Relaxed structures from a DFT study of these cases:
- rutile TiO2 with 2 In for Ti and 1 O vacancy in 24 formula units; lowest arrangement found, stress-free
- anatase TiO2 with 2 In for Ti and 1 O vacancy in 24 formula units; lowest arrangement found, stress-free

They can include metastable forms, forms that only their symmetry keeps from distorting, and reference structures, such as a clean host or a free molecule. Many lattices were held, and may come from another functional. Learned potentials proposed many of the starting structures, and made any amorphous part.

A crystal, started in the rutile structure (2 In, 47 O and 22 Ti atoms), loosely relaxed in PBEsol with the lattice free:
71
Lattice="-0.0066 -0.0038 8.9387 9.2401 0.1029 -0.0069 0.1028 9.2775 -0.004" pbc="T T T"
O 7.871 3.217 0.008
O 1.457 6.093 0.002
O 3.272 7.95 0.005
Ti 4.644 0.056 0.051
Ti 4.434 4.42 0.051
O 0.979 3.696 1.325
O 8.222 5.694 1.27
Ti 7.047 2.407 1.43
O 3.817 5.605 1.45
O 5.625 8.359 1.435
O 3.738 0.939 1.478
O 8.328 0.931 1.487
Ti 2.23 2.328 1.529
O 5.564 3.807 1.466
Ti 2.44 7.103 1.522
O 0.981 8.388 1.486
Ti 7.209 7.266 1.623
O 3.204 3.258 2.946
Ti 4.76 4.801 2.91
In 9.238 4.756 2.941
O 6.162 6.165 2.926
O 3.307 7.947 2.937
Ti 0.068 0.085 3.038
Ti 4.553 0.073 3.025
O 6.01 1.405 2.972
O 1.409 1.458 2.985
O 7.807 3.177 2.957
O 1.514 6.166 2.954
O 7.989 7.965 3.052
O 5.602 3.768 4.31
O 3.781 5.656 4.309
Ti 6.804 2.306 4.389
O 3.712 0.924 4.475
O 8.367 1.002 4.463
Ti 2.412 2.489 4.451
Ti 2.323 6.886 4.495
Ti 6.963 6.927 4.469
O 1.028 8.425 4.462
O 5.591 8.429 4.46
O 0.977 3.697 4.607
O 8.335 5.675 4.615
O 7.96 8.041 5.849
O 1.423 1.403 5.949
Ti 0.077 0.083 5.963
O 5.993 1.483 5.971
O 3.209 3.167 6.005
O 7.809 3.287 5.968
Ti 9.151 4.551 6
In 4.697 4.719 5.986
O 1.555 6.077 5.971
O 6.175 6.274 6.021
O 3.329 7.881 5.977
Ti 4.717 9.241 5.957
Ti 7.228 7.279 7.254
O 3.7 0.9 7.444
O 8.341 0.973 7.434
Ti 2.306 2.191 7.395
O 8.364 5.672 7.429
Ti 2.447 6.984 7.441
O 0.96 8.362 7.442
Ti 6.891 2.361 7.466
O 0.907 3.726 7.453
O 5.64 8.407 7.457
O 5.651 3.826 7.657
O 3.81 5.669 7.671
Ti 0.042 0.018 8.936
O 1.396 1.368 8.934
O 6.016 1.435 8.924
O 3.189 3.142 8.914
Ti 0.138 4.783 8.875
O 7.86 7.941 8.916

A crystal, started in the rutile structure (2 In, 47 O and 22 Ti atoms), loosely relaxed in PBEsol with the lattice free:
71
Lattice="-0.0058 -0.0023 8.9424 9.2566 0.099 -0.006 0.0989 9.2678 -0.0024" pbc="T T T"
O 6.107 1.553 0.009
O 3.199 3.159 0
In 4.706 4.662 0.017
O 1.592 6.134 0.028
O 6.138 6.25 -0.003
O 3.358 7.905 0.002
O 7.974 7.989 0.021
Ti 4.704 9.265 0.003
O 0.896 3.638 1.293
O 8.349 5.602 1.286
Ti 7.131 7.079 1.418
O 3.762 0.939 1.506
O 8.348 1.016 1.492
Ti 2.355 2.395 1.504
O 1.017 8.408 1.511
O 5.647 8.468 1.508
O 5.666 3.71 1.649
Ti 2.518 7.029 1.577
Ti 6.727 2.146 1.709
O 3.773 5.649 1.662
Ti 0.098 0.052 2.942
O 1.402 1.431 3.008
O 7.812 3.133 2.968
O 3.176 3.235 2.985
In 9.275 4.7 2.966
Ti 4.875 4.835 3.047
O 1.514 6.146 2.982
O 6.171 6.121 2.985
O 3.294 7.922 3.033
O 7.977 7.92 2.992
Ti 4.645 9.234 2.984
O 6.006 1.386 3.133
O 3.721 0.915 4.492
O 8.378 0.974 4.498
Ti 2.36 2.406 4.468
Ti 7.117 2.379 4.486
O 5.609 3.795 4.488
O 3.8 5.573 4.487
Ti 2.278 6.856 4.518
Ti 7.153 7.101 4.49
O 0.999 8.377 4.488
O 5.584 8.383 4.483
O 0.969 3.677 4.648
O 8.345 5.626 4.639
O 6.019 1.392 5.881
Ti 4.635 4.558 5.925
Ti 4.648 9.226 5.902
O 1.436 1.378 5.992
O 3.286 3.219 5.975
O 7.869 3.21 6.011
Ti 9.208 4.621 6.039
O 1.465 6.086 5.988
O 6.101 6.157 5.996
O 3.274 7.903 5.956
O 7.931 7.968 5.977
Ti 0.189 9.261 5.969
Ti 6.755 2.152 7.291
O 5.702 3.73 7.335
O 3.74 5.621 7.317
Ti 2.495 6.988 7.41
Ti 6.92 6.985 7.386
O 3.76 0.934 7.462
O 8.358 1.044 7.493
Ti 2.3 2.209 7.514
O 0.917 3.715 7.494
O 8.407 5.59 7.495
O 0.975 8.369 7.468
O 5.64 8.475 7.463
O 1.443 1.356 8.93
Ti 0.314 4.881 8.902
Ti 9.321 9.359 8.92

A crystal, started in the rutile structure (2 In, 47 O and 22 Ti atoms), relaxed in PBEsol with the lattice free:
71
Lattice="-0.0018 0.0027 8.9442 9.2521 -0.1031 -0.0019 -0.103 9.2583 0.0028" pbc="T T T"
Ti 4.591 0.047 0
Ti 4.439 4.658 0.057
Ti 2.188 6.882 1.426
O 5.521 8.262 1.374
O 3.853 0.752 1.534
O 8.455 0.766 1.495
In 6.87 2.22 1.505
In 2.317 2.267 1.516
O 5.363 3.744 1.497
O 0.773 3.775 1.52
O 8.265 5.435 1.467
O 3.594 5.519 1.482
Ti 6.951 6.798 1.475
O 0.861 8.345 1.509
Ti 4.748 8.964 2.815
Ti 9.068 4.585 2.934
Ti 0.025 9.194 2.925
O 5.954 6.033 2.977
O 1.334 6.063 2.986
O 7.742 7.771 2.98
O 3.164 7.86 3.025
O 7.814 3.209 3.133
Ti 4.625 4.499 3.072
O 1.44 1.302 3.201
O 5.889 1.259 3.176
O 3.236 3.175 3.191
Ti 2.251 6.938 4.41
O 8.319 0.81 4.49
Ti 6.976 2.143 4.526
Ti 2.033 2.555 4.528
O 5.492 3.744 4.495
O 0.795 3.832 4.474
O 3.648 5.541 4.499
O 8.27 5.512 4.49
Ti 6.903 6.837 4.454
O 0.777 8.301 4.504
O 5.38 8.301 4.507
O 1.417 1.393 5.932
O 3.199 3.161 5.927
O 3.128 7.897 5.936
Ti 9.094 9.131 5.926
O 5.948 1.338 5.952
O 7.79 3.14 5.952
Ti 4.534 4.701 5.98
Ti -0.038 4.756 6.015
O 1.348 6.049 5.961
O 5.973 6.001 5.968
O 7.716 7.783 5.968
Ti 4.73 8.986 6.12
O 3.74 0.796 7.384
O 8.346 0.776 7.425
Ti 2.402 2.177 7.375
Ti 6.775 2.425 7.393
O 5.481 3.726 7.425
O 0.862 3.762 7.398
O 8.309 5.464 7.446
O 3.658 5.555 7.426
Ti 2.192 7.051 7.436
O 0.799 8.326 7.417
Ti 6.936 6.779 7.498
O 5.462 8.212 7.513
O 1.398 1.344 8.782
O 5.955 1.306 8.771
O 3.223 3.225 8.778
O 7.842 3.18 8.796
Ti 9.2 0.01 8.862
Ti 0.028 4.486 8.902
O 5.992 5.966 8.939
O 1.331 6.054 8.927
O 7.784 7.726 8.936
O 3.106 7.83 8.933

A crystal, started in the rutile structure (2 In, 47 O and 22 Ti atoms), relaxed in r2SCAN+rVV10 with the lattice free:
71
Lattice="-0.0025 0.0029 8.9758 9.2268 -0.0925 -0.0026 -0.0925 9.2291 0.0031" pbc="T T T"
Ti 4.449 4.641 0.05
O 5.515 8.24 1.39
O 3.84 0.76 1.528
O 8.433 0.779 1.497
In 6.859 2.22 1.509
In 2.316 2.257 1.521
O 5.36 3.734 1.504
O 0.784 3.757 1.522
O 8.252 5.426 1.473
O 3.598 5.501 1.493
Ti 6.934 6.782 1.476
Ti 2.198 6.873 1.451
O 0.864 8.321 1.511
Ti 4.737 8.945 2.828
Ti 9.063 4.58 2.944
Ti 0.018 9.171 2.944
O 1.339 6.04 2.995
O 5.946 6.016 2.987
O 3.156 7.841 3.031
O 7.728 7.756 2.988
O 7.805 3.203 3.136
Ti 4.61 4.502 3.07
O 1.447 1.294 3.208
O 5.867 1.271 3.182
O 3.24 3.164 3.196
Ti 2.24 6.924 4.449
O 8.292 0.822 4.501
Ti 6.912 2.195 4.533
Ti 2.045 2.536 4.537
O 5.5 3.729 4.501
O 0.808 3.813 4.491
O 3.648 5.525 4.516
O 8.257 5.502 4.505
Ti 6.887 6.829 4.473
O 0.776 8.271 4.517
O 5.372 8.281 4.521
Ti 9.154 -0.08 5.931
O 3.206 3.145 5.945
O 5.926 1.345 5.968
O 1.418 1.384 5.951
O 7.778 3.143 5.975
Ti -0.049 4.725 6.03
Ti 4.526 4.686 6.007
O 1.351 6.026 5.981
O 5.967 5.982 5.987
O 7.701 7.768 5.989
O 3.121 7.881 5.952
Ti 4.714 8.972 6.139
O 3.725 0.804 7.42
O 8.314 0.794 7.45
Ti 2.377 2.198 7.41
Ti 6.777 2.398 7.431
O 0.877 3.74 7.426
O 3.657 5.538 7.449
O 0.802 8.299 7.448
O 5.478 3.712 7.455
O 8.298 5.456 7.469
Ti 6.928 6.774 7.517
Ti 2.172 7.025 7.475
O 5.451 8.192 7.529
O 1.392 1.342 8.817
O 5.947 1.304 8.808
O 3.219 3.217 8.816
O 7.828 3.181 8.831
Ti 9.181 0.012 8.898
Ti 0.038 4.476 8.937
Ti 4.569 0.049 8.97
O 1.337 6.033 8.964
O 5.984 5.952 8.969
O 7.77 7.714 8.967
O 3.111 7.805 8.965

A crystal, started in the rutile structure (2 In, 47 O and 22 Ti atoms), relaxed in LDA with the lattice free:
71
Lattice="-0.0031 0.0033 8.8797 9.1555 -0.0793 -0.0033 -0.0793 9.1557 0.0034" pbc="T T T"
Ti 4.427 4.616 0.042
O 8.2 5.397 1.437
Ti 2.187 6.837 1.447
O 5.481 8.18 1.352
O 3.807 0.76 1.527
O 8.366 0.789 1.486
In 2.3 2.246 1.508
In 6.809 2.215 1.492
O 0.787 3.73 1.516
O 5.329 3.714 1.482
O 3.579 5.46 1.487
Ti 6.886 6.744 1.46
O 0.86 8.254 1.488
Ti 4.711 8.872 2.789
Ti 8.996 4.573 2.915
Ti 0.023 9.108 2.928
Ti 4.569 4.485 3.025
O 1.327 5.999 2.964
O 5.904 5.977 2.953
O 7.675 7.708 2.955
O 3.141 7.776 2.989
O 7.744 3.203 3.108
O 1.443 1.276 3.18
O 5.826 1.258 3.151
O 3.229 3.141 3.167
O 8.233 0.827 4.441
O 0.806 3.79 4.435
Ti 6.826 6.803 4.426
Ti 2.244 6.854 4.413
Ti 6.864 2.18 4.478
Ti 2.034 2.518 4.492
O 5.462 3.704 4.46
O 3.625 5.486 4.463
O 8.198 5.477 4.464
O 0.779 8.206 4.477
O 5.338 8.217 4.471
O 5.89 1.335 5.905
O 1.398 1.378 5.887
O 3.19 3.125 5.879
O 7.732 3.13 5.908
Ti 4.524 4.622 5.941
O 5.927 5.944 5.923
O 1.35 5.976 5.917
O 7.641 7.728 5.926
O 3.108 7.817 5.887
Ti 9.022 9.076 5.879
Ti 9.1 4.603 5.955
Ti 4.683 8.913 6.08
O 3.694 0.803 7.322
Ti 2.342 2.203 7.334
O 0.884 3.704 7.343
O 8.242 0.81 7.374
Ti 6.753 2.364 7.351
O 5.444 3.69 7.375
O 8.244 5.426 7.396
O 3.632 5.503 7.367
Ti 6.88 6.733 7.431
Ti 2.18 6.945 7.397
O 0.801 8.234 7.366
O 5.414 8.133 7.464
O 1.386 1.325 8.723
O 5.894 1.305 8.71
O 3.203 3.196 8.718
O 7.78 3.169 8.731
Ti 9.111 0.013 8.807
Ti 0.05 4.45 8.845
Ti 4.518 0.06 8.867
O 5.941 5.914 8.871
O 1.339 5.983 8.864
O 7.717 7.669 8.87
O 3.093 7.753 8.871

A crystal, started in the anatase structure (In2Ti22O47), loosely relaxed in PBEsol with the lattice free:
{"group": "Pmm2", "cell": {"a": 7.533, "b": 11.376, "c": 9.785}, "sites": [["In", "2h", 0.5, 0.1746, 0.2471], ["O", "1a", 0, 0, 0.2041], ["O", "1a", 0, 0, 0.7941], ["O", "1b", 0, 0.5, 0.046], ["O", "1b", 0, 0.5, 0.459], ["O", "1c", 0.5, 0, 0.1814], ["O", "1c", 0.5, 0, 0.7875], ["O", "1d", 0.5, 0.5, 0.464], ["O", "2e", 0.2477, 0, 0.9529], ["O", "2e", 0.2495, 0, 0.5483], ["O", "2f", 0.2426, 0.5, 0.7075], ["O", "2f", 0.2477, 0.5, 0.3022], ["O", "2g", 0, 0.1617, 0.4629], ["O", "2g", 0, 0.1683, 0.045], ["O", "2g", 0, 0.3294, 0.7961], ["O", "2g", 0, 0.3359, 0.2029], ["O", "2h", 0.5, 0.1682, 0.0176], ["O", "2h", 0.5, 0.1688, 0.471], ["O", "2h", 0.5, 0.336, 0.7853], ["O", "2h", 0.5, 0.3645, 0.1692], ["O", "4i", 0.2385, 0.1781, 0.3041], ["O", "4i", 0.2439, 0.3345, 0.5479], ["O", "4i", 0.2488, 0.1675, 0.7102], ["O", "4i", 0.2513, 0.3454, 0.9528], ["Ti", "1a", 0, 0, 0.0013], ["Ti", "1b", 0, 0.5, 0.2508], ["Ti", "1c", 0.5, 0, 0.9898], ["Ti", "1d", 0.5, 0.5, 0.2693], ["Ti", "2e", 0.2479, 0, 0.7488], ["Ti", "2f", 0.244, 0.5, 0.5061], ["Ti", "2g", 0, 0.1671, 0.2512], ["Ti", "2g", 0, 0.3351, 0.0019], ["Ti", "2h", 0.5, 0.3181, 0.9802], ["Ti", "4i", 0.2449, 0.3335, 0.747], ["Ti", "4i", 0.2487, 0.166, 0.5065]]}

A crystal, started in the anatase structure (In2Ti22O47), loosely relaxed in PBEsol with the lattice free:
{"group": "Pm", "cell": {"a": 9.758, "b": 7.545, "c": 11.417, "beta": 90.17}, "sites": [["In", "1a", 0.9994, 0, 0.3353], ["In", "1b", 0.7501, 0.5, 0.1815], ["O", "1a", 0.2036, 0, 0.9968], ["O", "1a", 0.2037, 0, 0.6649], ["O", "1a", 0.2214, 0, 0.3286], ["O", "1a", 0.5333, 0, 0.1587], ["O", "1a", 0.5348, 0, 0.5044], ["O", "1a", 0.5431, 0, 0.8344], ["O", "1a", 0.7771, 0, 0.3359], ["O", "1a", 0.7877, 0, 0.6685], ["O", "1a", 0.7888, 0, 0.9964], ["O", "1a", 0.9429, 0, 0.5112], ["O", "1a", 0.9457, 0, 0.1581], ["O", "1a", 0.9507, 0, 0.8319], ["O", "1b", 0.2062, 0.5, 0.9956], ["O", "1b", 0.2085, 0.5, 0.6674], ["O", "1b", 0.2254, 0.5, 0.3194], ["O", "1b", 0.5252, 0.5, 0.1679], ["O", "1b", 0.5362, 0.5, 0.4977], ["O", "1b", 0.5437, 0.5, 0.8378], ["O", "1b", 0.7961, 0.5, 0.9965], ["O", "1b", 0.8293, 0.5, 0.6353], ["O", "1b", 0.8326, 0.5, 0.363], ["O", "1b", 0.9537, 0.5, 0.8357], ["O", "1b", 0.9738, 0.5, 0.1616], ["O", "2c", 0.0441, 0.2492, 0.9948], ["O", "2c", 0.0456, 0.2522, 0.6647], ["O", "2c", 0.0585, 0.2674, 0.3561], ["O", "2c", 0.29, 0.2467, 0.1629], ["O", "2c", 0.2933, 0.248, 0.8313], ["O", "2c", 0.2945, 0.2529, 0.5014], ["O", "2c", 0.4523, 0.2498, 0.9966], ["O", "2c", 0.4547, 0.2519, 0.6678], ["O", "2c", 0.457, 0.2439, 0.3339], ["O", "2c", 0.6938, 0.2404, 0.1715], ["O", "2c", 0.6965, 0.2493, 0.502], ["O", "2c", 0.7044, 0.2536, 0.8257], ["Ti", "1a", 0.7422, 0, 0.1643], ["Ti", "1a", 0.7426, 0, 0.4975], ["Ti", "1a", 0.7479, 0, 0.8293], ["Ti", "1a", 0.9925, 0, 0.9988], ["Ti", "1a", 0.9949, 0, 0.6669], ["Ti", "1b", 0.0092, 0.5, 0.6871], ["Ti", "1b", 0.0114, 0.5, 0.9983], ["Ti", "1b", 0.0268, 0.5, 0.313], ["Ti", "1b", 0.7321, 0.5, 0.4983], ["Ti", "1b", 0.7451, 0.5, 0.8474], ["Ti", "2c", 0.2505, 0.2473, 0.6662], ["Ti", "2c", 0.2507, 0.2445, 0.9979], ["Ti", "2c", 0.2599, 0.2466, 0.3332], ["Ti", "2c", 0.4922, 0.2494, 0.1632], ["Ti", "2c", 0.4945, 0.2461, 0.5008], ["Ti", "2c", 0.4981, 0.2491, 0.8319]]}

A crystal, started in the anatase structure (In2Ti22O47), loosely relaxed in PBEsol with the lattice free:
{"group": "Pm", "cell": {"a": 9.768, "b": 7.531, "c": 11.457, "beta": 90.55}, "sites": [["In", "1a", 0.2523, 0, 0.3322], ["In", "1b", 0.2521, 0.5, 0.6824], ["O", "1a", 0.0298, 0, 0.3401], ["O", "1a", 0.0383, 0, 0.6662], ["O", "1a", 0.0429, 0, 0.0121], ["O", "1a", 0.3045, 0, 0.8364], ["O", "1a", 0.305, 0, 0.5104], ["O", "1a", 0.307, 0, 0.1554], ["O", "1a", 0.464, 0, 0.6719], ["O", "1a", 0.4643, 0, 0.0004], ["O", "1a", 0.4747, 0, 0.3329], ["O", "1a", 0.7102, 0, 0.5044], ["O", "1a", 0.7102, 0, 0.8334], ["O", "1a", 0.7124, 0, 0.168], ["O", "1b", 0.029, 0.5, 0.6743], ["O", "1b", 0.0345, 0.5, 0.3552], ["O", "1b", 0.039, 0.5, 0.002], ["O", "1b", 0.2999, 0.5, 0.5031], ["O", "1b", 0.3362, 0.5, 0.8604], ["O", "1b", 0.3448, 0.5, 0.1204], ["O", "1b", 0.449, 0.5, 0.3363], ["O", "1b", 0.4797, 0.5, 0.663], ["O", "1b", 0.7088, 0.5, 0.4975], ["O", "1b", 0.7132, 0.5, 0.1698], ["O", "1b", 0.7196, 0.5, 0.8339], ["O", "2c", 0.1963, 0.2675, 0.3168], ["O", "2c", 0.1975, 0.2379, 0.6795], ["O", "2c", 0.1998, 0.2476, 0.9934], ["O", "2c", 0.5474, 0.2502, 0.5002], ["O", "2c", 0.5512, 0.2532, 0.1637], ["O", "2c", 0.5518, 0.2537, 0.8445], ["O", "2c", 0.791, 0.2508, 0.6693], ["O", "2c", 0.7923, 0.2489, 0.335], ["O", "2c", 0.7951, 0.2479, 0.0026], ["O", "2c", 0.9527, 0.2467, 0.5041], ["O", "2c", 0.9552, 0.2403, 0.8382], ["O", "2c", 0.9555, 0.2573, 0.1697], ["Ti", "1a", 0.254, 0, 0.6707], ["Ti", "1a", 0.2543, 0, 0.9995], ["Ti", "1a", 0.5028, 0, 0.51], ["Ti", "1a", 0.5038, 0, 0.843], ["Ti", "1a", 0.5072, 0, 0.1735], ["Ti", "1b", 0.2354, 0.5, 0.9942], ["Ti", "1b", 0.2381, 0.5, 0.356], ["Ti", "1b", 0.5122, 0.5, 0.4975], ["Ti", "1b", 0.5137, 0.5, 0.1897], ["Ti", "1b", 0.5251, 0.5, 0.813], ["Ti", "2c", 0.7548, 0.2463, 0.5023], ["Ti", "2c", 0.7549, 0.2485, 0.1672], ["Ti", "2c", 0.7573, 0.2451, 0.8358], ["Ti", "2c", 0.993, 0.2496, 0.3366], ["Ti", "2c", 0.995, 0.2473, 0.6699], ["Ti", "2c", 0.9973, 0.245, 0.0041]]}

A crystal, started in the anatase structure (In2Ti22O47), loosely relaxed in PBEsol with the lattice free:
{"group": "Pm", "cell": {"a": 9.758, "b": 7.543, "c": 11.397, "beta": 90.08}, "sites": [["In", "1a", 0.5024, 0, 0.1731], ["In", "1b", 0.2503, 0.5, 0.6607], ["O", "1a", 0.0356, 0, 0.6747], ["O", "1a", 0.0369, 0, 0.3359], ["O", "1a", 0.0447, 0, 0.9977], ["O", "1a", 0.2791, 0, 0.1716], ["O", "1a", 0.2902, 0, 0.5047], ["O", "1a", 0.2912, 0, 0.8358], ["O", "1a", 0.4445, 0, 0.3477], ["O", "1a", 0.4496, 0, 0.9961], ["O", "1a", 0.4515, 0, 0.6698], ["O", "1a", 0.706, 0, 0.4996], ["O", "1a", 0.7062, 0, 0.8356], ["O", "1a", 0.7233, 0, 0.1641], ["O", "1b", 0.0268, 0.5, 0.6653], ["O", "1b", 0.0386, 0.5, 0.3366], ["O", "1b", 0.0485, 0.5, 0.9997], ["O", "1b", 0.3024, 0.5, 0.8451], ["O", "1b", 0.3215, 0.5, 0.1863], ["O", "1b", 0.3379, 0.5, 0.4642], ["O", "1b", 0.4645, 0.5, 0.0018], ["O", "1b", 0.4712, 0.5, 0.6739], ["O", "1b", 0.7089, 0.5, 0.8385], ["O", "1b", 0.7133, 0.5, 0.5011], ["O", "1b", 0.7224, 0.5, 0.1521], ["O", "2c", 0.1953, 0.2405, 0.6606], ["O", "2c", 0.1987, 0.2493, 0.3381], ["O", "2c", 0.207, 0.2527, 0.0085], ["O", "2c", 0.5468, 0.2493, 0.837], ["O", "2c", 0.5482, 0.2509, 0.5003], ["O", "2c", 0.5582, 0.2689, 0.1938], ["O", "2c", 0.7899, 0.2484, 0.6689], ["O", "2c", 0.7962, 0.2543, 0.3352], ["O", "2c", 0.7981, 0.2461, 0.0005], ["O", "2c", 0.9534, 0.2429, 0.5018], ["O", "2c", 0.9552, 0.252, 0.836], ["O", "2c", 0.9607, 0.2509, 0.1682], ["Ti", "1a", 0.245, 0, 0.3399], ["Ti", "1a", 0.2458, 0, 0.6708], ["Ti", "1a", 0.2484, 0, 0.0067], ["Ti", "1a", 0.4951, 0, 0.8358], ["Ti", "1a", 0.4958, 0, 0.5043], ["Ti", "1b", 0.2333, 0.5, 0.3287], ["Ti", "1b", 0.2511, 0.5, 0.998], ["Ti", "1b", 0.5121, 0.5, 0.8397], ["Ti", "1b", 0.5185, 0.5, 0.5231], ["Ti", "1b", 0.5186, 0.5, 0.1519], ["Ti", "2c", 0.0008, 0.2496, 0.0006], ["Ti", "2c", 0.7525, 0.2453, 0.8361], ["Ti", "2c", 0.7531, 0.2451, 0.5012], ["Ti", "2c", 0.7603, 0.2493, 0.168], ["Ti", "2c", 0.9935, 0.2489, 0.6693], ["Ti", "2c", 0.9961, 0.2457, 0.337]]}

A crystal, started in the anatase structure (In2Ti22O47), loosely relaxed in PBEsol with the lattice free:
{"group": "Pm", "cell": {"a": 9.761, "b": 7.545, "c": 11.345, "beta": 90.04}, "sites": [["In", "1b", 0.2469, 0.5, 0.6818], ["In", "1b", 0.4996, 0.5, 0.1622], ["O", "1a", 0.0336, 0, 0.6549], ["O", "1a", 0.0353, 0, 0.9985], ["O", "1a", 0.0416, 0, 0.331], ["O", "1a", 0.291, 0, 0.1622], ["O", "1a", 0.2913, 0, 0.4963], ["O", "1a", 0.2917, 0, 0.831], ["O", "1a", 0.447, 0, 0.9946], ["O", "1a", 0.4507, 0, 0.6642], ["O", "1a", 0.4515, 0, 0.3285], ["O", "1a", 0.7006, 0, 0.8252], ["O", "1a", 0.7012, 0, 0.4954], ["O", "1a", 0.7074, 0, 0.1713], ["O", "1b", 0.0243, 0.5, 0.6671], ["O", "1b", 0.028, 0.5, 0.9926], ["O", "1b", 0.04, 0.5, 0.332], ["O", "1b", 0.2862, 0.5, 0.1518], ["O", "1b", 0.291, 0.5, 0.497], ["O", "1b", 0.3349, 0.5, 0.8721], ["O", "1b", 0.4437, 0.5, 0.3355], ["O", "1b", 0.4684, 0.5, 0.6609], ["O", "1b", 0.701, 0.5, 0.4917], ["O", "1b", 0.7105, 0.5, 0.8323], ["O", "1b", 0.7185, 0.5, 0.1623], ["O", "2c", 0.1921, 0.2389, 0.6761], ["O", "2c", 0.1934, 0.2467, 0.9935], ["O", "2c", 0.2015, 0.2498, 0.3288], ["O", "2c", 0.5408, 0.2486, 0.495], ["O", "2c", 0.5439, 0.251, 0.838], ["O", "2c", 0.5496, 0.2389, 0.1457], ["O", "2c", 0.7858, 0.2509, 0.662], ["O", "2c", 0.7906, 0.2405, 0.9958], ["O", "2c", 0.7921, 0.249, 0.3303], ["O", "2c", 0.9487, 0.2404, 0.8294], ["O", "2c", 0.9498, 0.2509, 0.4953], ["O", "2c", 0.9545, 0.2495, 0.1634], ["Ti", "1a", 0.2437, 0, 0.6637], ["Ti", "1a", 0.245, 0, 0.9951], ["Ti", "1a", 0.2473, 0, 0.3285], ["Ti", "1a", 0.4939, 0, 0.4969], ["Ti", "1a", 0.4942, 0, 0.8314], ["Ti", "1a", 0.4967, 0, 0.1616], ["Ti", "1b", 0.2193, 0.5, 0.0042], ["Ti", "1b", 0.2427, 0.5, 0.3431], ["Ti", "1b", 0.5011, 0.5, 0.4892], ["Ti", "1b", 0.515, 0.5, 0.8112], ["Ti", "2c", 0.7458, 0.248, 0.4951], ["Ti", "2c", 0.7489, 0.2449, 0.8298], ["Ti", "2c", 0.7528, 0.2469, 0.1642], ["Ti", "2c", 0.99, 0.2424, 0.9949], ["Ti", "2c", 0.9901, 0.2487, 0.6612], ["Ti", "2c", 0.9966, 0.2493, 0.3303]]}

A crystal, started in the anatase structure (In2Ti22O47), relaxed in r2SCAN+rVV10 with the lattice free:
{"group": "Pmm2", "cell": {"a": 7.547, "b": 11.38, "c": 9.755}, "sites": [["In", "2h", 0.5, 0.1752, 0.247], ["O", "1a", 0, 0, 0.2047], ["O", "1a", 0, 0, 0.794], ["O", "1b", 0, 0.5, 0.0457], ["O", "1b", 0, 0.5, 0.4594], ["O", "1c", 0.5, 0, 0.1832], ["O", "1c", 0.5, 0, 0.7877], ["O", "1d", 0.5, 0.5, 0.4646], ["O", "2e", 0.2481, 0, 0.954], ["O", "2e", 0.2504, 0, 0.5477], ["O", "2f", 0.2419, 0.5, 0.7075], ["O", "2f", 0.2479, 0.5, 0.3016], ["O", "2g", 0, 0.1615, 0.4633], ["O", "2g", 0, 0.1684, 0.0443], ["O", "2g", 0, 0.3294, 0.7957], ["O", "2g", 0, 0.3357, 0.2037], ["O", "2h", 0.5, 0.1687, 0.0175], ["O", "2h", 0.5, 0.1695, 0.4712], ["O", "2h", 0.5, 0.3364, 0.7846], ["O", "2h", 0.5, 0.3639, 0.1701], ["O", "4i", 0.2389, 0.1774, 0.3031], ["O", "4i", 0.2435, 0.3344, 0.5471], ["O", "4i", 0.2487, 0.1675, 0.7106], ["O", "4i", 0.2516, 0.3457, 0.9533], ["Ti", "1a", 0, 0, 0.0011], ["Ti", "1b", 0, 0.5, 0.2507], ["Ti", "1c", 0.5, 0, 0.9917], ["Ti", "1d", 0.5, 0.5, 0.2694], ["Ti", "2e", 0.2485, 0, 0.7494], ["Ti", "2f", 0.2437, 0.5, 0.5058], ["Ti", "2g", 0, 0.167, 0.2519], ["Ti", "2g", 0, 0.335, 0.002], ["Ti", "2h", 0.5, 0.3186, 0.9801], ["Ti", "4i", 0.2447, 0.3334, 0.7469], ["Ti", "4i", 0.2491, 0.1658, 0.5057]]}

A crystal, started in the anatase structure (In2Ti22O47), relaxed in LDA with the lattice free:
{"group": "Pmm2", "cell": {"a": 7.477, "b": 11.279, "c": 9.698}, "sites": [["In", "2h", 0.5, 0.1749, 0.2467], ["O", "1a", 0, 0, 0.2045], ["O", "1a", 0, 0, 0.7939], ["O", "1b", 0, 0.5, 0.0458], ["O", "1b", 0, 0.5, 0.4589], ["O", "1c", 0.5, 0, 0.182], ["O", "1c", 0.5, 0, 0.7871], ["O", "1d", 0.5, 0.5, 0.465], ["O", "2e", 0.2477, 0, 0.9532], ["O", "2e", 0.2491, 0, 0.5479], ["O", "2f", 0.2418, 0.5, 0.7079], ["O", "2f", 0.2479, 0.5, 0.3019], ["O", "2g", 0, 0.1614, 0.4624], ["O", "2g", 0, 0.1683, 0.0446], ["O", "2g", 0, 0.3286, 0.7962], ["O", "2g", 0, 0.3357, 0.2034], ["O", "2h", 0.5, 0.1683, 0.017], ["O", "2h", 0.5, 0.1686, 0.4712], ["O", "2h", 0.5, 0.3363, 0.7847], ["O", "2h", 0.5, 0.3638, 0.17], ["O", "4i", 0.2389, 0.1787, 0.3038], ["O", "4i", 0.2435, 0.3344, 0.5476], ["O", "4i", 0.2492, 0.1675, 0.7106], ["O", "4i", 0.2514, 0.3463, 0.9532], ["Ti", "1a", 0, 0, 0.0011], ["Ti", "1b", 0, 0.5, 0.2509], ["Ti", "1c", 0.5, 0, 0.9895], ["Ti", "1d", 0.5, 0.5, 0.2699], ["Ti", "2e", 0.2479, 0, 0.7489], ["Ti", "2f", 0.244, 0.5, 0.5061], ["Ti", "2g", 0, 0.1671, 0.2514], ["Ti", "2g", 0, 0.3351, 0.0018], ["Ti", "2h", 0.5, 0.3188, 0.9803], ["Ti", "4i", 0.2451, 0.3335, 0.7473], ["Ti", "4i", 0.2489, 0.166, 0.5062]]}
